DFT results

Compound  Symmetry  Case  Functional  Remark  Result
non-crystalline SrTiO3  -  reaction Ti-O + HF → Ti-F + H-O of one molecule with one Ti-O bond, at one 1.8 Å bond picked as typical, with the attacked Ti bonded to 4 O, and the leaving O to 1 Ti and 4 Sr at angles of 83°, 86°, 106° and 120° to the bond  rev-vdW-DF2 on r2SCAN+rVV10 geometries  the same calculation in r2SCAN+rVV10 missed its lab check on reaction energies; a learned potential made the glass; other bonds change too; the search is unsure in glasses with a metal; the molecule falls apart with no barrier; the attacked bond doesn't fully break  reaction energy (from the free gas and the empty glass, negative if favourable) -0.51 eV
monoclinic HfO2  P21/c  interstitial H next to interstitial O, net spin 1 μB at charge +2 and 0 μB at charge +1, in a metastable form at charge +1  DD-r2SCAN + one-dimensional multiphonon theory with HSE06 coupling  the pair isn't bound at some charges; one vibration describes it poorly; one charge is only metastable; the host also self-traps holes; from an extrapolated curve; such values missed their lab check badly, and real capture can be far faster  direct multiphonon capture cross-section at 300 K (hole capture at charge +1) 6.8e-17 cm²